Simulation summary

r²SCAN ΔSCF on r²SCAN+rVV10 geometries gives a surface In atom (bonded to 4 O, and to O of the adsorbate; 1.2 Å below the adsorbate-free surface's top heavy atom) beside reacted hexafluoroacetylacetone (enol) (split into C5HF6O2 (on In and Zn) and H (on O)) on bare amorphous InGaZnO4 (coverage 0.86 per nm²) (remark: its lab check passed, but had no case like this; one small patch, and a learned potential made the glass; other products may be lower) an EB(In 3d5/2) − EB(substrate In 3d5/2) of 0.56 eV, an In 3d5/2 BE shift from the substrate line (initial-state part only) of 0.40 eV and a screening component of the substrate-referenced indium 3d5/2 binding-energy shift of 0.16 eV.
r²SCAN ΔSCF on r²SCAN+rVV10 geometries gives a surface In atom (bonded to 5 O, and to Cl of the adsorbate; 1.0 Å below the adsorbate-free surface's top heavy atom; one of 2 alike) beside the adsorbed product of the step HfCl4 → HfCl3* + Cl* on pristine bixbyite-type In2O3(111) (adsorbed at an areal density of 0.56/nm²) (remark: its lab check passed, but had no case like this; the product may have lower forms) an EB(In 3d5/2) − EB(substrate In 3d5/2) of 0.10 eV, an In 3d5/2 BE shift from the substrate line (initial-state part only) of 0.04 eV and a screening component of the substrate-referenced indium 3d5/2 binding-energy shift of 0.06 eV.
r²SCAN ΔSCF on r²SCAN+rVV10 geometries predicts that a surface In atom (bonded to 3 P, and to C of the adsorbate; 0.1 Å below the adsorbate-free surface's top heavy atom) beside reacted GaMe3 (split into C2H6Ga (on P) and CH3 (on In)) on pristine InP(110) (adsorbed at an areal density of 0.68/nm²) (remark: its lab check passed, but had no case like this; other products may be lower) has an EB(In 3d5/2) − EB(substrate In 3d5/2) of -0.39 eV, an In 3d5/2 BE shift from the substrate line (initial-state part only) of -0.67 eV and a screening component of the substrate-referenced indium 3d5/2 binding-energy shift of 0.28 eV.